HSE06 ΔSCF run on SiO2/Si(111) stack, Si atom (bonded to 4 O at 1.60 to 1.63 Å; 1.7 Å into the amorphous SiO2 from the interface) in a stack (remark: atoms' shifts narrowly missed their lab check; one small model of the interface; the frozen core made Si's shifts 12% too large in test molecules; includes this model's interface dipole) finished: Si 2p binding energy shift relative to the average inside the Si layer = 3.32 eV
r2SCAN ΔSCF run on silicon, complex of tin at a substitutional site and bismuth at a substitutional site, charge +1, atom: Si with 3 Si at 2.33 to 2.34 Å and 1 Bi at 2.61 Å, 2.6 Å from the defect (remark: such values missed their lab check; one k-point can split like atoms by about 0.3 eV; the frozen core may make Si's shifts 10 to 20% too large) finished: ΔEB(Si 2p) relative to the perfect crystal = 0.49 eV, initial-state component of the silicon 2p XPS chemical shift, referenced to the defect-free host = 0.58 eV, screening contribution to the Si 2p binding-energy shift with respect to the pristine crystal = -0.09 eV